Calculated properties

- RbK2TaSe4 [I-42m]: AM05 average volume per atom 37.7 Å3/atom
- CdSiN2 [I-42d]: optB88-vdW average volume per atom 12.1 Å3/atom